an adlayer of NO on Mo/N-terminated β-Mo2N(001), 1.08 nm² cell | RPBE//rev-vdW-DF2 (remark: not checked against measurements; the surface itself rearranges; lies above a mixture of thinner and denser layers in rev-vdW-DF2) | mean adsorption energy per adsorbate (negative if bound) (13.0 per nm²) -1.68 eV
adlayer of iPr-dad on Co/Si-terminated CoSi2(110), 1.62 nm² cell, iPr-dad: 1,4-diisopropyl-1,4-diazabutadiene | rev-vdW-DF2 (remark: not checked against measurements) | mean adsorption energy per adsorbate (negative if bound) (0.6 per nm²) -2.69 eV | mean adsorption energy per adsorbate (negative if bound) (1.2 per nm²) -2.69 eV | mean adsorption energy per adsorbate (negative if bound) (1.9 per nm²) -2.32 eV | mean adsorption energy per adsorbate (negative if bound) (2.5 per nm²) -1.48 eV
CH2CHCHCH2 adlayer on the Ru(10-11) surface, 0.93 nm² cell | optB88-vdW//rev-vdW-DF2 | mean adsorption energy per adsorbate (negative if bound) (1.1 per nm²) -2.52 eV | mean adsorption energy per adsorbate (negative if bound) (2.2 per nm²) -2.42 eV | mean adsorption energy per adsorbate (negative if bound) (3.2 per nm²) -2.28 eV | mean adsorption energy per adsorbate (negative if bound) (4.3 per nm²) -1.67 eV
adlayer of cod molecules on the (111) surface of copper, 0.9 nm² cell, cod: 1,5-cyclooctadiene | rev-vdW-DF2 (remark: not checked against measurements; at best metastable in rev-vdW-DF2) | mean adsorption energy per adsorbate (negative if bound) (3.3 per nm²) -0.55 eV
an adlayer of CO on Si-terminated PtSi(011) (axes b < a < c), 1.58 nm² cell | optB88-vdW//rev-vdW-DF2 (remark: not checked against measurements; at best metastable in rev-vdW-DF2; lies above a mixture of thinner and denser layers in rev-vdW-DF2) | mean adsorption energy per adsorbate (negative if bound) (10.1 per nm²) -0.32 eV
PF3 adlayer on the Ir(111) surface, 1.03 nm² cell | RPBE//rev-vdW-DF2 (remark: at best metastable in rev-vdW-DF2; a forced packing, past saturation) | mean adsorption energy per adsorbate (negative if bound) (7.8 per nm²) 0.96 eV
an adlayer of CO on Mo(321), 1.11 nm² cell | r²SCAN+rVV10//rev-vdW-DF2 | mean adsorption energy per adsorbate (negative if bound) (0.9 per nm²) -2.42 eV | mean adsorption energy per adsorbate (negative if bound) (5.4 per nm²) -2.40 eV | mean adsorption energy per adsorbate (negative if bound) (7.2 per nm²) -2.24 eV | mean adsorption energy per adsorbate (negative if bound) (9.0 per nm²) -2.14 eV | mean adsorption energy per adsorbate (negative if bound) (10.8 per nm²) -2.02 eV | mean adsorption energy per adsorbate (negative if bound) (14.4 per nm²) -1.80 eV
an adlayer of NO on Si-terminated tetragonal MoSi2(112), 1.24 nm² cell | RPBE//rev-vdW-DF2 (remark: not checked against measurements; the surface itself rearranges; at best metastable in rev-vdW-DF2; lies above a mixture of thinner and denser layers in rev-vdW-DF2) | mean adsorption energy per adsorbate (negative if bound) (8.1 per nm²) -1.57 eV
CO* adlayer on Si–Ti-terminated C54-TiSi2(131) (cell axes a < b < c), 1.11 nm² cell | rev-vdW-DF2 (remark: not checked against measurements) | mean adsorption energy per adsorbate (negative if bound) (12.7 per nm²) -1.01 eV
CH3 adlayer on the Rh(211) surface, 1.07 nm² cell | r²SCAN+rVV10//rev-vdW-DF2 (remark: at best metastable in rev-vdW-DF2; the slab's lower magnetic state isn't used) | mean adsorption energy per adsorbate (negative if bound) (11.2 per nm²) -1.64 eV
CH3 adlayer on the Al-terminated θ-CuAl2(001) surface, 1.46 nm² cell | RPBE//rev-vdW-DF2 (remark: not checked against measurements) | mean adsorption energy per adsorbate (negative if bound) (0.7 per nm²) -1.95 eV | mean adsorption energy per adsorbate (negative if bound) (2.7 per nm²) -1.96 eV | mean adsorption energy per adsorbate (negative if bound) (5.5 per nm²) -1.89 eV | mean adsorption energy per adsorbate (negative if bound) (8.2 per nm²) -1.68 eV | mean adsorption energy per adsorbate (negative if bound) (9.6 per nm²) -1.46 eV
C2H4 adlayer on Si-terminated MnP-type RhSi(011) (b < a < c), 1.58 nm² cell | RPBE//rev-vdW-DF2 (remark: not checked against measurements; a forced packing, past saturation) | mean adsorption energy per adsorbate (negative if bound) (6.3 per nm²) 0.22 eV | mean adsorption energy per adsorbate (negative if bound) (7.6 per nm²) 1.25 eV
(100) facet of δ-Ni2Si (b < a < c setting), Ni-terminated, with adsorbed PF3, 1.05 nm² cell | r²SCAN+rVV10//rev-vdW-DF2 (remark: not checked against measurements; at best metastable in rev-vdW-DF2; a forced packing, past saturation) | mean adsorption energy per adsorbate (negative if bound) (6.7 per nm²) -1.33 eV | mean adsorption energy per adsorbate (negative if bound) (7.6 per nm²) -0.96 eV
AlF adlayer on the Al-terminated Al3Ti (110) facet, 1.4 nm² cell | RPBE//rev-vdW-DF2 (remark: not checked against measurements) | mean adsorption energy per adsorbate (negative if bound) (0.7 per nm²) -1.65 eV | mean adsorption energy per adsorbate (negative if bound) (2.1 per nm²) -1.68 eV | mean adsorption energy per adsorbate (negative if bound) (6.4 per nm²) -1.63 eV | mean adsorption energy per adsorbate (negative if bound) (8.6 per nm²) -1.60 eV
an adlayer of N(CH3)3 on Pt(111), 1.29 nm² cell | rev-vdW-DF2 | mean adsorption energy per adsorbate (negative if bound) (0.8 per nm²) -1.42 eV | mean adsorption energy per adsorbate (negative if bound) (1.6 per nm²) -1.27 eV | mean adsorption energy per adsorbate (negative if bound) (2.3 per nm²) -1.15 eV | mean adsorption energy per adsorbate (negative if bound) (3.1 per nm²) -0.95 eV
an adlayer of PF3 on Ni(111), 0.85 nm² cell | r²SCAN+rVV10//rev-vdW-DF2 (remark: not checked against measurements) | mean adsorption energy per adsorbate (negative if bound) (1.2 per nm²) -1.75 eV | mean adsorption energy per adsorbate (negative if bound) (2.4 per nm²) -1.77 eV | mean adsorption energy per adsorbate (negative if bound) (3.5 per nm²) -1.79 eV | mean adsorption energy per adsorbate (negative if bound) (4.7 per nm²) -1.80 eV | mean adsorption energy per adsorbate (negative if bound) (5.9 per nm²) -1.42 eV
NO-covered Al/Co-terminated CoAl(110), 0.91 nm² cell | r²SCAN+rVV10//rev-vdW-DF2 (remark: not checked against measurements; the energy of spin polarization is rev-vdW-DF2's; the slab's lower magnetic state isn't used) | mean adsorption energy per adsorbate (negative if bound) (8.8 per nm²) -2.36 eV | mean adsorption energy per adsorbate (negative if bound) (9.9 per nm²) -2.28 eV | mean adsorption energy per adsorbate (negative if bound) (13.2 per nm²) -2.05 eV
AlCl adlayer on the W(110) surface, 1.14 nm² cell | r²SCAN+rVV10//rev-vdW-DF2 (remark: not checked against measurements; at best metastable in rev-vdW-DF2; a forced packing, past saturation) | mean adsorption energy per adsorbate (negative if bound) (14.1 per nm²) -2.52 eV
an adlayer of AlF on Al/Rh-terminated RhAl(110), 1.01 nm² cell | optB88-vdW//rev-vdW-DF2 (remark: not checked against measurements; the surface itself rearranges) | mean adsorption energy per adsorbate (negative if bound) (8.9 per nm²) -2.71 eV
an adlayer of NO on Si-terminated IrSi(011) (axes b < a < c), 1.57 nm² cell | optB88-vdW//rev-vdW-DF2 (remark: not checked against measurements; the surface itself rearranges; lies above a mixture of thinner and denser layers in rev-vdW-DF2) | mean adsorption energy per adsorbate (negative if bound) (8.9 per nm²) -1.39 eV | mean adsorption energy per adsorbate (negative if bound) (9.5 per nm²) -1.31 eV
adsorbed NO layer on Sc/Si-terminated ScSi(010) (lattice constants c < a < b), 1.16 nm² cell | RPBE//rev-vdW-DF2 (remark: not checked against measurements; the surface itself rearranges; the program warned about an electronic state) | mean adsorption energy per adsorbate (negative if bound) (3.4 per nm²) -2.60 eV